DFT results

When the band of the bend of GeH bonded to Ge and two Si (4 modes per cell) at the reacting site before the step H* + H* → H2(g) (at two bonded surface atoms (Ge-H and Ge-H)) on Si(110):H (1.3 nm² supercell) is calculated with PBEsol, the intensity-weighted band centre (harmonic) is 552 1/cm.
We ran r2SCAN+rVV10 on the band of the antisymmetric deformation of CH3 bonded to N (the lower in wavenumber of 2 such; 2 modes per cell) at the reacting site after the step O-H* + O-Hf(NEtMe)3* → (O)2Hf(NEtMe)2* + HNEtMe (earlier: Hf(NEtMe)4 binds at O-H and loses NEtMe as HNEtMe) on amorphous SiO2 with 4.1 OH/nm² (1.5 nm² supercell) (remark: such values missed their lab check in r2SCAN+rVV10; one small patch, and a learned potential made the glass; the product may have lower forms) and found that its intensity-weighted band centre (harmonic) is 1454 1/cm and its harmonic frequency with H replaced by D is 1045 1/cm.
When a vacancy of N next to interstitial H in h-BN (P63/mmc) (at the measured lattice, charge 0, Cs symmetry, local vibrational mode: the only one, mainly a stretch of B-H) is calculated with RPBE, the harmonic wavenumber ν̃ is 2634 1/cm.
We ran r2SCAN+rVV10 on the band of the Ge-H stretch of GeH bonded to three Ge (mixed with the Si-H stretch of SiH bonded to Ge; one mode per cell) at the reacting site after the step SiH3* → SiH* + H2(g) (at two bonded surface atoms (Ge-SiH3 and Ge-H)) on otherwise H-covered Ge(110) (1.4 nm² cell) (remark: the product may have lower forms) and found that its band position (harmonic approximation) is 2087 1/cm, its Morse estimate of the anharmonic vibrational wave number is 2007 1/cm and its harmonic frequency with H replaced by D is 1493 1/cm.